## O at an interstitial site in amorphous InGaZnO₄ formed by cooling at 270 K/ps, charge -2, as an oxide ion, with O bonded to Ga at 1.84 Å, Ga at 1.94 Å, Ga at 2.04 Å, In at 2.60 Å
r²SCAN results
remark: a learned potential made the glass
ω_max of the defect (harmonic, host fixed): 658 cm^-1
Bader charge q_Bader of that O: -1.34 e